DFT results

HSE06-D3(BJ)//r2SCAN+rVV10 predicts that the reaction Hf(NEtMe)4 → HfC12H32N4(H)* (in which the surface's O-H bond parts, with what it took from the surface in brackets; Hf(NEtMe)4 = tetrakis(ethylmethylamido)hafnium) at a full inhibitor layer of butylphosphonic acid (bound by BuPO3H2 + OH* → PC4H10O3* + H2O; 3.3 per nm²) on OH-terminated amorphous HfO<sub>2</sub> (6.7 OH nm⁻²) (cell footprint 1.19 nm²) (remark: not checked against measurements; an unconfirmed saddle; one patch of a glass that a learned potential made) has a transition-state energy (relative to the separated reactants) of 0.98 eV, an activation barrier (from the adsorbed state) of 1.80 eV and a shift of the transition-state energy by the inhibitor (inhibited less uninhibited surface, each at its best site) of 2.73 eV.
LDA on r2SCAN+rVV10 geometries predicts that a free-standing (100) film of 8 cation layers cut from body-centred tetragonal (P42/mnm) GaN (bare slab, Miller indices for a 5.5 × 5.5 × 3.2 Å cell) (remark: not checked against measurements) has a surface energy (mean of both faces) of 1.3 J/m², an energy relative to the bulk wurtzite (P63mc) phase of 305.3 meV per cation, an energy of the crystal that it was cut from relative to the bulk wurtzite (P63mc) phase of 124.9 meV per cation and a magnitude of the difference between its faces' vacuum levels of 0.00 eV.
r2SCAN on r2SCAN+rVV10 geometries predicts that a surface In atom (bonded to 3 P, and to C of the adsorbate; 0.1 Å below the adsorbate-free surface's top heavy atom) beside reacted GaMe3 (split into C2H6Ga (on P) and CH3 (on In)) on clean InP(110) (surface coverage 0.68 nm⁻²) (remark: other products may be lower) has a Bader charge of In (ground state) of 1.01 e and a Bader charge of In (with the core hole, counting its charge) of 1.21 e.
r2SCAN+rVV10 gives the etch step (*O)3Si(CH3) + HF(g) + H2O(g) → (*O)3SiF + CH4(g) + H2O(g) (HF replacing CH3, with H2O as the proton's relay) on amorphous SiO2 with 4.1 Si-CH3 per nm² (starting geometry around one Si atom: Si-O bonds of 1.62, 1.64 and 1.67 Å, Si-C bond of 1.85 Å, in a cell of 1.45 nm²) (remark: this method missed its lab check on barriers; a lower path may exist; may include the release of crowding strain; one patch of a glass that a learned potential made; one site of one small amorphous model) an activation barrier (from the adsorbed state) of 2.20 eV, a transition-state energy (relative to the separated reactants) of 1.18 eV and a reverse barrier (from the adsorbed products) of 3.29 eV.